Calculated properties

r2SCAN gives a (121̄) slab of intermetallic Fe₇Co₄Ga in P1̄ a surface energy of 2.4 J/m2.